Calculated properties

[PBE] LaLuO3 (P21/m): average Lu-site bond length (7 nearest neighbors) = 2.347 Å
[PBEsol] LuTaO4 (P21): average Lu-site bond length (7 nearest neighbors) = 2.249 Å
[PBE] LuYO3 (P3m1), in the LaYO3 lattice: average Lu-site bond length (7 nearest neighbors) = 2.470 Å
[PBEsol] Lu2O3 (P-3m1), in the La2O3 lattice: average Lu-site bond length (7 nearest neighbors) = 2.506 Å
[r²SCAN] La5LuO9 (Cm): average Lu-site bond length (7 nearest neighbors) = 2.461 Å
[PBE] La3LuO6 (Cm): average Lu-site bond length (7 nearest neighbors) = 2.463 Å